Calculated properties

* fluorinated monoclinic ZrO2(-111), with 18.0 F per nm², band of the Zr-F stretch of F bonded to two Zr (mixed with the antisymmetric Zr-F stretch of F bonded to three Zr; the higher in wavenumber of 2 such; 8 modes per cell), 1.3 nm² cell: r2SCAN+rVV10 (remark: such values missed their lab check in r2SCAN+rVV10; less sure, as it couples to atoms that were held) ω_harm (lowest mode of the band) 521 cm⁻¹, ν̃_harm of the band's highest-wavenumber component 554 cm⁻¹, harmonic frequency ω seen with the IR field perpendicular to the surface plane 545 cm⁻¹, ν̃_harm for in-plane polarised light 537 cm⁻¹